First-principles data

Task: estimate the RPBE result for one Ru adatom on strained Pt(111) (ε<sub>xx</sub> = ε<sub>yy</sub> = +1.5%) (remark: not checked against measurements).
Answer: minimum activation energy for surface diffusion by hopping 0.336 eV

Task: estimate the RPBE result for a lone In ad-atom on Pd(111) (remark: the same calculation in r2SCAN+rVV10 missed its lab check on barriers; the slab's magnetism may be an artefact).
Answer: minimum activation energy for surface diffusion by hopping 0.084 eV

Task: estimate the r²SCAN+rVV10 result for one Ta adatom on strained Al(111) (ε<sub>xx</sub> = ε<sub>yy</sub> = +1.5%) (remark: not checked against measurements; the adatom is metastable, as it's lower once it enters or rearranges the surface).
Answer: minimum activation energy for surface diffusion by hopping 0.227 eV and adatom–surface atom exchange barrier, E<sub>ex</sub> 0.204 eV

Task: estimate the DFT-PBEsol result for a single adatom of Co on Cu(100) with one quarter of its top-layer sites taken by Bi (remark: not checked against measurements; the adatom is metastable, as it's lower once it enters or rearranges the surface; the added element's arrangement is assumed).
Answer: minimum activation energy for surface diffusion by hopping 0.531 eV and adatom–surface atom exchange barrier, E<sub>ex</sub> 0.118 eV

Task: estimate the DFT-PBEsol result for a single F adatom on monolayer 1T-HfSe2 (remark: the same calculation in r2SCAN+rVV10 missed its lab check on barriers).
Answer: minimum activation energy for surface diffusion by hopping 0.814 eV

Task: estimate the DFT-PBEsol result for a lone Pt ad-atom on Zn(0001) (remark: the same calculation in r2SCAN+rVV10 missed its lab check on barriers; the adatom is metastable, as it's lower once it enters or rearranges the surface).
Answer: minimum activation energy for surface diffusion by hopping 0.027 eV and adatom–surface atom exchange barrier, E<sub>ex</sub> 0.497 eV

Task: estimate the RPBE result for a single adatom of W on Ta(110) with one quarter of its top-layer sites taken by Bi (remark: not checked against measurements; the adatom is metastable, as it's lower once it enters or rearranges the surface; it may sink or react before it hops; probably depends on the cell's size; the added element's arrangement is assumed).
Answer: minimum activation energy for surface diffusion by hopping 0.849 eV and adatom–surface atom exchange barrier, E<sub>ex</sub> 0.267 eV

Q: What does HSE06//r²SCAN+rVV10 give for an individual iridium adatom on the surface of monolayer 1T-HfS<sub>2</sub> (remark: the same calculation in r2SCAN+rVV10 missed its lab check on barriers)?
A: The minimum activation energy for surface diffusion by hopping is 0.475 eV.

Q: What does RPBE give for a lone Y ad-atom on Ru(10-10) (remark: the same calculation in r2SCAN+rVV10 missed its lab check on barriers; the program warned about an electronic state; the slab's magnetism may be an artefact)?
A: The minimum activation energy for surface diffusion by hopping is 0.103 eV and the second-lowest directional hopping barrier for surface diffusion is 1.045 eV.

Task: estimate the DFT-PBEsol result for one Mn adatom on strained W(110) (ε<sub>xx</sub> = ε<sub>yy</sub> = +1.5%) (remark: not checked against measurements).
Answer: minimum activation energy for surface diffusion by hopping 0.413 eV

Q: What does DFT-PBEsol give for a lone P ad-atom on Os(0001) (remark: the same calculation in r2SCAN+rVV10 missed its lab check on barriers)?
A: The minimum activation energy for surface diffusion by hopping is 0.519 eV.

Task: estimate the rev-vdW-DF2 result for a single Mg adatom on F-terminated Si(111) (one F per surface Si atom) (remark: the same calculation in r2SCAN+rVV10 missed its lab check on barriers; an idealized termination).
Answer: minimum activation energy for surface diffusion by hopping 0.207 eV

Q: What does HSE06//r²SCAN+rVV10 give for W/ML-WSe<sub>2</sub> (single adatom) at 1.5% biaxial tension (remark: the same calculation in r2SCAN+rVV10 missed its lab check on barriers; the adatom is metastable, as it's lower once it enters or rearranges the surface)?
A: The minimum activation energy for surface diffusion by hopping is 0.180 eV.

Q: What does r²SCAN+rVV10 give for a lone Al ad-atom on Nb(100) (remark: this method missed its lab check on barriers)?
A: The minimum activation energy for surface diffusion by hopping is 1.216 eV and the adatom–surface atom exchange barrier, E<sub>ex</sub> is 1.398 eV.

Q: What does RPBE give for a lone Cl ad-atom on Mg(0001) (remark: the same calculation in r2SCAN+rVV10 missed its lab check on barriers)?
A: The minimum activation energy for surface diffusion by hopping is 0.102 eV.

Task: estimate the r²SCAN+rVV10 result for a single Ir atom adsorbed on monolayer MoS<sub>2</sub> (remark: this method missed its lab check on barriers).
Answer: minimum activation energy for surface diffusion by hopping 1.087 eV

Task: estimate the DFT-PBEsol result for a single Ag adatom on bare β-Si3N4(0001) (remark: the same calculation in r2SCAN+rVV10 missed its lab check on barriers; it lies within the top layers, so is no ordinary adatom; the surface is metastable, as it has a lower form).
Answer: minimum activation energy for surface diffusion by hopping 0.873 eV

Q: What does DFT-PBEsol give for a single Ir adatom on Ag(111) under 3% of biaxial tension (remark: not checked against measurements; functionals disagree on its spin)?
A: The minimum activation energy for surface diffusion by hopping is 0.072 eV.

Task: estimate the rev-vdW-DF2 result for V/TaC(100) (single adatom, bare surface) (remark: the same calculation in r2SCAN+rVV10 missed its lab check on barriers).
Answer: minimum activation energy for surface diffusion by hopping 0.197 eV

Task: estimate the DFT-PBEsol result for a single adatom of W on Mo(110) with one quarter of its top-layer sites taken by Cr (remark: not checked against measurements; the added element's arrangement is assumed).
Answer: minimum activation energy for surface diffusion by hopping 1.309 eV and adatom–surface atom exchange barrier, E<sub>ex</sub> 1.632 eV

Task: estimate the rev-vdW-DF2 result for a single F adatom on bare wurtzite ZnO(10-10) (remark: the same calculation in r2SCAN+rVV10 missed its lab check on barriers).
Answer: minimum activation energy for surface diffusion by hopping 0.340 eV and second-lowest directional hopping barrier for surface diffusion 1.705 eV

Q: What does DFT-PBEsol give for a lone Zr ad-atom on Au(111) (remark: the same calculation in r2SCAN+rVV10 missed its lab check on barriers; the adatom is metastable, as it's lower once it enters or rearranges the surface)?
A: The minimum activation energy for surface diffusion by hopping is 0.086 eV and the adatom–surface atom exchange barrier, E<sub>ex</sub> is 0.368 eV.

Q: What does DFT-PBEsol give for a single Hf adatom on bare α-Al2O3(0001) (remark: the same calculation in r2SCAN+rVV10 missed its lab check on barriers; a lower site may have been missed; the adatom is metastable, as it's lower once it enters or rearranges the surface; it may sink or react before it hops)?
A: The minimum activation energy for surface diffusion by hopping is 1.294 eV.

Q: What does HSE06//r²SCAN+rVV10 give for a single N adatom on monolayer MoTe2 (remark: the same calculation in r2SCAN+rVV10 missed its lab check on barriers; the adatom is metastable, as it's lower once it enters or rearranges the surface; it may sink or react before it hops; the saddle lies beneath the surface)?
A: The minimum activation energy for surface diffusion by hopping is 1.807 eV.